Calculated properties

## monoclinic HfO2 [P21/c], Ni migration by the interstitial mechanism, path: the lowest for long-range travel within one plane, charge 0
r²SCAN results
remark: not checked against measurements
migration barrier at a hydrostatic volume change of -1.5%: 1.976 eV
migration barrier at a hydrostatic volume change of +1.5%: 1.683 eV
migration barrier at -2% biaxial strain in the (001) plane: 2.046 eV
migration barrier at +2% biaxial strain in the (001) plane: 1.585 eV
migration barrier at -1% strain under uniaxial stress along [100]: 1.909 eV
migration barrier at +1% strain under uniaxial stress along [100]: 1.756 eV